{"compound": "gaseous BaI2⁻", "system": "doublet, anion of: barium diiodide", "method": "ωB97X-D3(BJ)", "Hirshfeld charge of the barium atom [e]": 0.02, "Hirshfeld net atomic charge on each iodine [e]": -0.51, "Hirshfeld ρ_s(Ba)": 0.96, "Hirshfeld spin density on each iodine atom": 0.02}